| crystal | case | method | remark | free energy of the pre-reaction complex with respect to the isolated reactants at 25 °C [kJ/mol] | first transition-state free energy referenced to the reactants at infinite separation (silicon–oxygen bond formation, 25 °C) [kJ/mol] | relative Gibbs energy of the intermediate adduct (25 °C, separated reactants taken as zero) [kJ/mol] | second-transition-state Gibbs free energy relative to the reactant asymptote, P-O forms, Si-P breaks and O-Cl breaks, 25 °C [kJ/mol] | ΔG$_{PC}$ relative to isolated reactants (T = 25 °C) [kJ/mol] |
|---|---|---|---|---|---|---|---|---|
| aqueous oxidation of the Si-P bond of SiH2(OH)-PH2 (a cluster model of phosphorus-doped silicon) by ClO⁻ | 3 extra explicit H2O, [etchant] = 1 M, multistep oxidation pathway | DLPNO-CCSD(T)/CBS//B3LYP-D4 plus ωB97M-V/SMD solvation | this method missed its lab check | 15.3 | 36.8 | 26.3 | 43.1 | -382.2 |